bare tetragonal SrTiO3(001), TiO2-ended, ordered monolayer of the alcohol C4H10O (R-OH → RO* + H*, R = butyl, H* on a surface anion), 4.95 molecules per nm², 3 per cell
functional: rev-vdW-DF2
remark: protons moved, so the layer isn't quite the equation's product
number of tail bonds in the gauche conformation: 0 per cell
mean number of surface anchoring bonds: 1 per molecule
average O–Ti bond length (molecule–surface): 1.97 angstrom

pristine TiN(100), ordered monolayer of the phosphonic acid C11H23O3P (R-PO(OH)2 → RPO3H* + ½ H2, R = undec-10-enyl), 3.74 molecules per nm², 1 per cell
functional: rev-vdW-DF2
number of tail bonds in the gauche conformation: 0 per cell
mean number of surface anchoring bonds: 2 per molecule
average O–Ti bond length (molecule–surface): 2.08 angstrom